Computed values

ωB97M-V//r²SCAN+rVV10 gives bis(cyclopentadienyl)ruthenium adsorbed on a full inhibitor layer of acetic acid (bound by AcOH + NH2* → C2H3O2* + NH3; 4.3 per nm²), less one molecule per cell, on amorphous Si3N4 with 4.3 NH2 and 4.3 NH per 100 Å² of surface (in-plane cell area 1.16 nm²) (remark: not checked against measurements; one patch of a glass that a learned potential made; the slab has a lower form) an energy change on adsorption of the intact molecule (negative if bound) of -0.98 eV.
r2SCAN meta-GGA gives bcc Mo(100) under a graphene monolayer (surface cell area 159 Å²) (remark: not checked against measurements; the bare face reconstructs in this cell) a fraction of reflected electrons with conserved in-plane wavevector of 0.74 and an interband reflection probability of electrons of 0.37.
r²SCAN ΔSCF gives W on Hf's site next to a vacancy of Hf in monoclinic HfO2 (P21/c) (charge -2, atom: O with 2 Hf at 1.93 to 2.00 Å, 2.1 Å from the defect) (remark: such values missed their lab check) an O 1s binding energy shift with respect to the corresponding site in the pristine bulk of -1.46 eV, an O 1s XPS chemical shift vs. the mean of all oxygen sites in the defect-free crystal of -1.70 eV, an initial-state contribution to the O 1s core-level shift relative to the same site in the perfect crystal of -1.32 eV and a screening contribution to the O 1s binding-energy shift with respect to the corresponding site in the pristine crystal of -0.14 eV.
r²SCAN ΔSCF on r²SCAN+rVV10 geometries gives a C atom (bonded to 3 H and N; one of 2 alike) of intact adsorbed SiMe3(NMe2) on bare amorphous InGaZnO4 (coverage 0.86 per nm²) (remark: not checked against measurements; one small patch, and a learned potential made the glass) a C 1s core-level shift (CLS) from the C site with 3 H and one N as nearest neighbors in an isolated DMATMS molecule of 0.39 eV, an initial-state contribution to the C 1s core-level shift relative to C bonded to 3 H and N in gas-phase SiMe3(NMe2) of 1.68 eV and a final-state (relaxation) part of the C 1s binding-energy shift vs C bound to 3 H and one N in gaseous (dimethylamino)trimethylsilane of -1.29 eV.